Within r²SCAN, TiCo6Ge6 (P6/mmm) is found to have a largest atomic moment of 0.56 μB, a magnetisation of 0.06 T and a size of the spin polarisation at Fermi level of 7 %. Within r²SCAN, Rb3RuO4 (P-1) is found to have a largest atomic moment of 1.34 μB, a magnetisation of 0.00 T and a lead of parallel spins over the best other order of -50 meV per magnetic atom. When MnScO3 (hexagonal YMnO3 type, P63cm) is measured, the ordered moment is 4 μB (for Mn, approximate, neutron diffraction). MnScO3 (Pnma) was studied in r2SCAN+U, where its largest atomic moment equals 3.32 μB, its magnetisation equals 0.91 T and its lead of parallel spins over the best other order equals 3 meV per magnetic atom. EuGeF6 (R-3m) was studied in r2SCAN+rVV10 (remark: the magnetic order is undecided), where its largest atomic moment equals 6.85 μB, its magnetisation equals 0.83 T and its lead of parallel spins over the best other order equals 1 meV per magnetic atom.